First-principles data

compound, space group, functional, volume per atom [Å3/atom]
Ta6Si (tantalum silicide), Cmmm, r2SCAN, 17.6
Nb2CrC3 (niobium chromium carbide), I4/mmm, r2SCAN, 10.7
Ba6MgF14 (barium magnesium fluoride), R-3, r2SCAN, 18.4
Cu3VS3 (copper vanadium sulfide), R3c, r2SCAN+rVV10, 16.5